Computed values

Calculations on an In atom (bonded to 4 O; to 5 O without the defect; 2.54 Å from the defect) at interstitial H (charge -1; as a hydroxyl; nearest metals Zn at 2.4 Å, Ga at 2.5 Å, In at 2.5 Å, In at 2.8 Å and Ga at 3.2 Å) in amorphous InGaZnO4 with a low mass density of 5.53 g cm⁻³ with r2SCAN (remark: not checked against measurements; a learned potential made the glass; metals trap two of the electrons, and in HSE06 such forms are almost never as stable as charge +1; includes a lasting rearrangement of the glass; without the cell's charged background, about 0.2 eV higher per unit of positive charge; with the core hole its sign may differ) yield an In 1s binding energy shift without final-state effects, relative to the In average in the defect-free film of 0.30 eV and an initial-state In 1s core-level binding energy shift relative to the same atom in the defect-free structure of 0.17 eV.